DFT results

We ran DFT (r2SCAN) on Y₂Ru₆Al₃B (space group P6̄m2) and found that its mass density is 7.578 g/cm^3, its mean NN distance is 2.479 Å, its unit-cell parameter a is 5.508 Å, its c-axis lattice parameter is 7.307 Å and its mean distance between the ruthenium site and the 8 closest atoms is 2.589 Å.
We ran MS1 on AuSbAs (space group P2₁3) (1 GPa) and found that its density of electronic states g(E) within roughly 0.4 eV on either side of the Fermi level is 0.375 states/eV per atom.
When TiSn₂S₆ (space group R3̄) is calculated with rev-vdW-DF2, the density of electronic states g(E) within roughly 0.2 eV on either side of the Fermi level is 0.173 states/eV per atom.
When rock-salt niobium carbide is calculated with optB88-vdW (remark: without LO-TO splitting), the highest phonon wavenumber at q = 0 (without LO–TO splitting) is 518 cm-1. Measurements on it find a zone-centre TO phonon of 567 cm⁻¹ (zone-centre optical mode, TO and LO not distinguished).